Computed values

GeBrF [No. 39]
functional: r2SCAN+D4
mean atomic volume: 23.2 Å³/atom

lithium scandium sulfide LiScS2 [No. 166]
functional: r2SCAN
static k value: 19.1

K2TeI4 [No. 123], no spin
functional: r2SCAN
mean atomic volume: 45.8 Å³/atom

CuScSe2 [P3m1]
functional: r2SCAN
ΔH_f: -1.28 eV/atom

CsAuSe [Cmcm], gap: own, wavelength: 589, thickness: 500
functional: r2SCAN+rVV10 with independent particles and r2SCAN+rVV10's gap, where absorption reaches 1 per μm
remark: by direct transitions alone, 0.36 eV above the indirect gap
E(α = 1 μm⁻¹): 2.39 eV

TlCrS2 [R3m], start: HSE06
functional: DFT (HSE06)
HSE06 generalized Kohn–Sham gap underlying the G₀W₀ calculation: 0.36 eV

indium gallium selenide In4Ga3Se3 [No. 147], wavelength: 633, thickness: 10
functional: r2SCAN+rVV10, from the optical spectrum
ω_p,intra: 4.12 eV

intermetallic Mg2Cu [No. 62], wavelength: 633, thickness: 10
functional: r2SCAN
lowest principal plasma energy: 6.01 eV
optical reflectance for 633 nm light: 89 %
localized surface plasmon resonance quality factor −ε_1/ε_2 at 633 nm: 2.79
CIELAB lightness: 96
a* (redness/greenness): -1
b* value: 2